First-principles data

compound, system, method, remark, stable charge across the gap of In0.5Ga0.5As [e]
As vacancy near the Al2O3/cation-terminated In0.5Ga0.5As(001) interface, "4.9 Å into the In0.5Ga0.5As from interface 1, the upper cation-terminated (001) face of In0.5Ga0.5As against Al2O3", r²SCAN, one site in one model; shallow levels aren't counted; includes a wider rearrangement of the stack, 1